Ruddlesden-Popper Ba2ZrO4; r²SCAN; high-frequency dielectric constant 4.15; lowest optic-mode frequency ω_opt,min 82 cm^-1; highest optical phonon frequency for q → 0 including the nonanalytic term 643 cm^-1